Simulation summary

Formula; Symmetry; System; expt.; Method; Bulk modulus B [GPa]
potassium tantalate (KTaO3); No. 221; initialized in Pm-3m symmetry; bulk modulus 235 GPa (cubic perovskite, adiabatic); PET-OMAD-S (machine-learned potential); 193
Cd3Be2Se2Te3; No. 160; -; -; PET-OMAD-S (machine-learned potential); 49
ordered Ga0.5Al0.5Te0.125Se0.875; No. 156; -; -; PET-MAD-S 1.6+D3(BJ) (machine-learned potential); 30
Sc2Rh6B; No. 225; -; -; HSE06; 219
Nb6MoSn; No. 200; -; -; PBEsol; 192
Cr2Tl; No. 139; -; -; PET-OMat-S (machine-learned potential); 93
ordered CaSi0.5Ge0.5O3; No. 26; -; -; r2SCAN; 70
Ba4Te3O; No. 221; -; -; PET-OMAD-S (machine-learned potential); 34
CaYCuAg; No. 216; -; -; MACE-MPA-0 (machine-learned potential); 50
TaNb2C2; No. 127; -; -; PET-OMat-S (machine-learned potential); 251
CdIrZn2; No. 119; -; -; PET-OMat-S (machine-learned potential); 134
CsRbOsO4; I-4; -; -; PBEsol; 15